GeSi3 (P-4m2), Mn interstitial, ordered phase of the alloy
functional: DFT-r2SCAN
distance from the Mn atom to its nearest neighbour, Si (charge +2): 2.47 Å
distance from the Mn atom to its nearest neighbour, Si (charge +1): 2.45 Å
distance from the Mn atom to its nearest neighbour, Si (charge 0): 2.41 Å